Calculated properties

TM run on tetragonal Ga3InPt4Y2 (P-4m2) finished: DOS within ~0.4 eV of EF = 0.505 states/eV per atom
optB86b-vdW run on 6R-tantalum disulfide, Na substituting for Ta (site 2 of 2), 1 out of 8 finished: DOS within ~0.4 eV of EF = 0.487 states/eV per atom
r2SCAN+D3(BJ) run on 1T-zirconium ditelluride (P-3m1), Y substituting for Zr, 1 out of 9 finished: DOS within ~0.4 eV of EF = 0.210 states/eV per atom
DFT (PBEsol) run on Nb2RhS6, neutral Rh vacancy in a sheet, 45-atom cell finished: DOS within ~0.4 eV of EF = 0.442 states/eV per atom
hybrid DFT (HSE06) run on tetragonal NbRh5Si (P4/mmm), neutral vacancy on the Si sublattice, cell size N_atoms = 28 finished: DOS within ~0.4 eV of EF = 0.580 states/eV per atom
TM run on tetragonal Al4Ir2NiRh (P4mm), neutral vacancy on the Al sublattice (next to 6 Al, 4 Ir and 4 Ni), cell size N_atoms = 32 finished: DOS within ~0.4 eV of EF = 0.272 states/eV per atom
DFT (LDA) run on tetragonal Ga5RhSc (P4/mmm) finished: DOS within ~0.4 eV of EF = 0.313 states/eV per atom
DFT (r2SCAN) run on hexagonal In2Pt3 (P63/mmc), Bi substituting for Pt, 1 out of 24 finished: DOS within ~0.4 eV of EF = 0.271 states/eV per atom
optPBE-vdW run on rhombohedral Fe3Ru3V2 (R3m) finished: DOS within ~0.4 eV of EF = 0.886 states/eV per atom, near-EF spin polarization = -11.04 %, largest atomic spin magnetic moment = 2.822 μB
DFT (LDA) run on monoclinic Al2AsP (C2/m), neutral vacancy on the As sublattice, cell size N_atoms = 32 finished: DOS within ~0.4 eV of EF = 0.159 states/eV per atom
r2SCAN+rVV10 run on Co5Ge (Cmmm), neutral Co vacancy (site 3 of 3), 36-atom cell finished: DOS within ~0.4 eV of EF = 0.722 states/eV per atom, near-EF spin polarization = -55.01 %, total spin magnetic moment of the cell = 49.6 μB, largest atomic spin magnetic moment = 1.867 μB
AM05 run on monoclinic GeSiTi10 (C2/m) finished: DOS within ~0.4 eV of EF = 1.309 states/eV per atom
DFT (r2SCAN) run on monoclinic AgBiZn (C2/m) finished: DOS within ~0.4 eV of EF = 0.237 states/eV per atom
hybrid DFT (HSE06) run on Ir2Ga9 (Pc), Zn substituting for Ga (site 4 of 9), 1 in 36 finished: DOS within ~0.4 eV of EF = 0.172 states/eV per atom
DFT (PBEsol) run on orthorhombic As3SSn4 (Cmmm), neutral vacancy on the As sublattice (site 1 of 2), cell size N_atoms = 32 finished: DOS within ~0.4 eV of EF = 0.383 states/eV per atom
rev-vdW-DF2 run on ScIrRuAs2 (F222) finished: DOS within ~0.4 eV of EF = 0.494 states/eV per atom